First-principles data

HISS gives the Si vacancy next to a F-on-C substitution in 4H-carborundum in #186 (on the hexagonal site of C and the quasi-cubic site of Si, magnetic moment 0 μB at charge -1 and 1 μB at charge -2, metastable configuration at charge -2) (remark: this method missed its lab check) a (2−/−) double acceptor level above the valence band of 3.09 eV and a (2−/−) double acceptor level below the conduction band of 0.59 eV. HSE06 predicts that a Pd-on-Zr substitution in t-zirconium(IV) oxide (remark: less sure for a partly filled d or f shell; the host's gap may be too narrow) has a (0/2+) transition level above the valence band of 1.80 eV, a (0/2+) transition level below the conduction band of 3.93 eV, a (2−/0) transition level above the valence band of 2.51 eV, a (2−/0) transition level below the conduction band of 3.23 eV, a (3−/2−) triple acceptor level above the valence band of 3.86 eV and a (3−/2−) triple acceptor level below the conduction band of 1.87 eV.